Simulation summary

With rev-vdW-DF2, we obtain for the reaction AlCl* → Al* + Cl* on Al-terminated D023-ZrAl3(110) (remark: this method missed its lab check) a forward activation barrier from the adsorbed reactant of 0.27 eV and an energy of the activated complex relative to the reactant in the gas phase of -1.59 eV.